orthorhombic GeNbPt (Pnma, #62)
functional: PBEsol
volume: 16 Å³/atom

NaCl-type erbium monosulfide, La replacing Er, sublattice concentration 1/16
functional: HSE06
remark: not the ground state; doubtful
net spin moment of the cell: 41.31 μB

SrLaAuGe (F-43m), Si substituting for Ge, 1 in 8
functional: PET-MAD-S 1.6 (machine-learned potential)
substitution energy: 0.6 eV

monoclinic HfSTe (P2/m, #10)
functional: r2SCAN+D3(BJ)
mean spacing of the layers: 6.514 Å

nickel, Sb on a lattice site, sublattice concentration 1/27
functional: PBEsol
remark: doubtful
substitution energy: -0.3 eV

trigonal PtSe2Te2Zr (P-3m1, #164), neutral Se vacancy, relative to the pure elements, supercell of 24 atoms
functional: HSE06+D3(BJ)
remark: doubtful: it includes the strain energy of another functional's geometry
defect formation energy: 4.1 eV

B8C4Se3S (C2)
functional: HSE06
onset of strong absorption (10 per μm): 4.970 eV
reflectance at 589 nm: 21.92 %
refractive index at 589 nm: 2.760
extinction coefficient at 589 nm: 0.001
refractive index at 193 nm: 4.304
extinction coefficient at 193 nm: 1.012

hexagonal Al5Ga (P-6m2, #187), Sn replacing Ga, sublattice concentration 1/4
functional: MS-B86bl
density of states within about 0.4 eV of the Fermi level: 0.397 states/eV per atom

tetragonal AgBa2O6Sb(100) surface (I4/m, #87), film thickness 11.2 Å
functional: vdW-DF-cx
ionization energy: 5.4 eV

hexagonal lutetium oxyselenide(11-20) surface (P63/mmc, #194), film thickness 5.6 Å
functional: r2SCAN+D3(BJ)
theoretical smallest direct gap: 2.455 eV

monoclinic As5GaIn4 (Cm, #8), neutral In vacancy (site 4 of 4), simulation box of 30 atoms
functional: PBEsol+D3(BJ)
remark: doubtful: the moment doesn't fit the electron count, so bands are partly filled on this k-mesh
net spin moment of the cell: 0.891 μB
largest spin moment on one atom: 0.367 μB

rhombohedral Ge3Si (R-3, #148), neutral Si vacancy, simulation box of 64 atoms
functional: LDA
density of states within about 0.4 eV of the Fermi level: 0.172 states/eV per atom

wurtzite GaN (P63mc), Be substituting for Ga, 1 in 18
functional: LDA
remark: doubtful: it includes the strain energy of another functional's geometry
substitution energy: 1.2 eV

Sr2AuCu3As4 (P-4m2), Al substituting for As (site 1 of 3), 1 in 16
functional: AM05
density of states within about 0.4 eV of the Fermi level: 0.327 states/eV per atom

orthorhombic calcium tin oxide, Bi replacing Ca, sublattice concentration 1/8
functional: r2SCAN+D3(BJ)-ATM
substitution energy: 6.5 eV

orthorhombic BaO8Si2U (Cmcm, #63), neutral interstitial O, relative to the pure elements, supercell of 24 atoms
functional: PBEsol
defect formation energy: 3.0 eV